Computed values

## Bi2FeGaO6 (space group R3)
r2SCAN+U results
remark: with spin-orbit coupling
formation energy with respect to competing phases: 44 meV atom⁻¹